r2SCAN run on Mn4BBi2 [I4/m, no. 87] finished: volume = 17.8 Å³ per atom
r2SCAN+rVV10 run on RhHg4 [Im-3m, no. 229] finished: shear modulus = 33 GPa, Young's modulus = 87 GPa
r2SCAN run on Na3Ti14N18 [P-31m], (0001) surface finished: surface energy = 0.71 J/m²
r2SCAN run on KLa2Au4 [I4/mmm, no. 139] finished: bulk modulus = 35 GPa